Calculated properties

DFT-r2SCAN predicts that the O self-interstitial next to a H interstitial defect in alpha-aluminium oxide [R-3c, rhombohedral] (charge -1, C1 symmetry, local vibrational mode: the 4th highest of 5) has a squared amplitude of the normalized mass-weighted eigenvector on one O atom at a distance of 2.14 Å from the defect O of 0.49, a kinetic energy distribution (KED) fraction for the O atom in the defect of 0.18, a kinetic energy distribution (KED) fraction for the H atom in the defect of 0.14 and a fraction of the mode's kinetic energy on a nearby Al atom of 0.07. LAK on r2SCAN geometries predicts that an O atom (bonded to 1 In, 1 Ga and 2 Zn at 1.98 to 2.27 Å) in low-density amorphous InGaZnO4 (5.24 g/cm³) (sample 1, generated by quenching, no defect introduced) (remark: such values missed their lab check; a learned potential made the glass) has a ¹⁷O quadrupolar coupling constant C_Q of -4.07 MHz. r2SCAN-D4//PBE0-D3(BJ) gives the gas-phase reaction SiH3OCH3 → SiH2OCH3 + H (remark: not checked against measurements) a 298 K enthalpy of reaction of 367.1 kJ/mol. a collision-limit estimate on CCSD(T)//PBE0-D3(BJ) gives the gas-phase reaction Li(iPr-amd) → Li + iPr-amd (iPr-amd: N,N'-diisopropylacetamidinato) (remark: not checked against measurements) an upper-limit estimate of log10(k_∞ / s⁻¹) at T = 200 °C of -24.4, an upper-limit estimate of log10(k_∞ / s⁻¹) at T = 300 °C of -17.2 and an upper-limit estimate of log10(k_∞ / s⁻¹) at T = 400 °C of -12.1.